First-principles data

[OFR2] ZnTiO3 in Cmc21, (010) surface plane, film 13.7 angstroms in thickness (remark: doubtful: it includes the strain energy of another functional's geometry): surface energy = 0.58 J/m²
[r²SCAN] ordered In0.75Al0.25Sb0.75As0.25 in Pm: density = 5.265 g/cm³, mean distance to the nearest neighbour = 2.675 Å, lattice constant a = 7.739 Å, lattice constant b = 4.506 Å, lattice constant c = 7.781 Å, β of the conventional cell = 109.4 °
[WC] Ag3Sn in P63/mmc, (0001) surface plane, film 9.5 angstroms in thickness (remark: doubtful: it includes the strain energy of another functional's geometry): surface energy = 0.78 J/m²
[PET-MAD-S 1.6 (machine-learned potential)] Cu7P in Fm-3m, neutral P_Cu center (next to 10 Cu and 2 P), supercell of 32 atoms, under copper-rich conditions: defect formation energy = 0.02 eV
[PBEsol] ZrPt4Hg2Au2 in Imm2: volume = 17.0 Å³ per atom
[PBEsol] LaPt2Ge in Pnma, (100) surface plane, film 7.6 angstroms in thickness: work function = 4.63 eV
[LDA] Al2O3 in Pm, Cl_O center (site 8 of 9), 1/18 substitution (remark: doubtful: it includes the strain energy of another functional's geometry): substitution energy = 5.44 eV
[PBEsol] CaMg14Hf in P-6m2, neutral V_Mg center (next to 12 Mg), 32 atoms per supercell, pure elements as reference: defect formation energy = 0.83 eV